| compound | system | theory | remark | result |
|---|---|---|---|---|
| otherwise H-passivated Ge(110) surface | reaction GeCl2(g) → GeCl2* (addition to dangling bonds; the Ge atom bridges the two sites) at two bonded surface atoms (bare Ge and bare Ge), surface supercell of 1.36 nm² | HSE06-D3(BJ)//r²SCAN+rVV10 | r2SCAN+rVV10 missed its lab check on barriers; a barrierless path may exist; a lower path may exist | activation barrier from the adsorbed state 0.19 eV; transition state energy with respect to the isolated reactants -0.82 eV; activation energy of the reverse reaction 0.27 eV |
| adsorbed Al 3-mer on clean rutile-type TiO$_{2}$(110) | most favorable stacked or standing-up configuration | r²SCAN+rVV10 | the lowest form lies wholly beneath the top layer; depends on the slab's thickness | shortest Al-Al bond length in the cluster 2.57 angstrom; shortest bond length to surface O 1.82 angstrom; sum of the Bader charges of the cluster atoms 3.26 e; net spin magnetization of the cluster by Hirshfeld partitioning 1.1 Bohr magnetons; metal–support adhesion energy of the whole cluster, with the free cluster held in its adsorbed shape (positive if bound) 7.79 eV |
| Se1 Zn1 | In$_{\mathrm{Zn}}$ defect, charge +1, atom: Se with 3 Zn at 2.49 Å and 1 In at 2.59 Å, 2.6 Å from the defect | r2SCAN | - | ground-state q$_{Bader}$(Se) -0.79 e; Δq$_{Bader}$(Se) relative to the pristine bulk 0.01 e |
| O_i point defect near the interface of a-Hf$_{0.5}$Zr$_{0.5}$O$_{2}$ on a-SiO$_{2}$ | interface 1, 4.0 Å into a-Hf$_{0.5}$Zr$_{0.5}$O$_{2}$, bonds to 3 Hf + 1 O (q = +2) and to 1 Hf + 1 Si (q = -2) | HSE06 | one site in one model; includes a wider rearrangement of the stack; the defect moves or rebonds away from this site; not converged with the cell's size; its depth differs with its charge; this method missed its lab check; includes rebonding | ΔQ (0/-2) 33.3 amu^½ Å |
| the reaction N2O* → NO* + N* on Ir(111) precovered with 1.9 (MeCp) per nm² | 1.61 nm² cell | rev-vdW-DF2 | this method missed its lab check on clean surfaces' barriers; the barrier may be too high, as the path starts above the reactants' lowest state; the clean surface's cell may differ in width | coverage-induced shift of the transition-state energy from its clean-surface value, both relative to the gas phase 0.03 eV |
| bilayer of H-MoSeTe (Te-Mo-Se from the bottom) on H-MoSeTe (Se-Mo-Te from the bottom) midway between AbA BcB and AbA CaC stacking | stacking notation starts at the bottom, capitals mark anions | rev-vdW-DF2 | not checked against measurements; sensitive to the choice of valence shells | relative energy with respect to AbA BcB stacking 17.59 meV per unit cell; interlayer gap Δz between the interfacial atomic planes 3.670 angstrom |
| gaseous SeH(SH) | name: hydrido(sulfanyl)selenium | G0W0@ωB97X-D3(BJ)//ωB97X-D3(BJ) | not checked against measurements | ionization energy of occupied level 6, counted from the highest, degenerate levels grouped 21.1 eV; ionization energy of occupied level 7, counted from the highest, degenerate levels grouped 24.4 eV |
| fluorinated (010)-oriented beta-phase Ga$_{2}$O$_{3}$, fluorine areal density 11.6×10¹⁴ cm⁻² | ligand transfer F* + SiH2Cl2 → Cl* + SiH2FCl, which hands Cl to a top Ga atom (originally bonded to 3 F and 2 O), cell area 1.37 nm² | rev-vdW-DF2//r²SCAN+rVV10 | not checked against measurements; the surface is metastable, as it has a lower form | reactant adsorption energy before reaction (negative means binding) -0.59 eV; ΔE$_{rxn}$ (separated reactants → adsorbed products, before desorption) -0.76 eV |